Compound & Symmetry & System & Theory & Remark & Ionization potential [eV] \\
\hline
ordered W$_{0.5}$Mo$_{0.5}$Se$_2$ & Pmma & 2D sheet, 1-layer-thick film & rVV10 & - & 5.34 \\
Ca2NH & P-3m1 & (11-20) surface, 10.4 Å film & PBEsol & - & 2.54 \\
Sb2Se3 & - & I substituting for Se (site 1 of 3) in a sheet, 5.56% I & WC & doubtful & 4.51 \\
TlCl & Fm-3m & (001) surface, 16.3 Å film & LAK & - & 5.83 \\